Calculations on BeCd2O3 (Imm2) (-1.6% biaxial strain in the (001) plane) with r2SCAN yield a ΔE vs. the undeformed cell of 2.329 meV per atom and a ⟨σ<sub>∥</sub>⟩ (tension positive) of -1.931 GPa.

With HSE06, we obtain for Cu4Hg2SiGeS8 (Pm) (+1% uniaxial strain along [100], other dimensions held) an average distance from each atom to its closest neighbor of 2.271 Å, a shortest Hg–X distance (X in the first shell) of 2.551 Å and a distance from Hg to its farthest first-shell neighbor of 2.598 Å.

With PBEsol, we obtain for monoclinic indium vanadate (C2/m) a theoretical band gap of 2.9 eV.

With HSE06, we obtain for tetragonal HfPtAg<sub>2</sub> (I4/mmm) an average DOS within approximately ±0.2 eV of the Fermi level of 0.294 states/eV per atom and an average band velocity magnitude at E<sub>F</sub> of 6.206 10⁵ m/s.

With MACE-MPA-0 (machine-learned potential), we obtain for trigonal strontium aluminosilicate (P-3) (in the BaAl<sub>2</sub>Si<sub>2</sub>O<sub>8</sub> lattice) (remark: without LO-TO splitting) a highest Γ-point phonon frequency of 1108 1/cm.

Calculations on tetragonal Ca<sub>4</sub>Cl<sub>3</sub>FAt<sub>4</sub> (I-42m) with mBEEF (remark: doubtful: it includes the strain energy of another functional's geometry) yield an energy of mixing ΔE<sub>mix</sub> (reference states: CaFAt and CaClAt, both in space group P4/nmm) of 37.47 meV per atom.

Calculations on tetragonal SnGeO<sub>4</sub> (P-42<sub>1</sub>m) with BLYP yield a formation energy of -1.5 eV/atom.

With PET-OMAD-S (machine-learned potential), we obtain for rhombohedral SrIrGe<sub>2</sub> (R-3m) a K<sub>0</sub> of 79 GPa.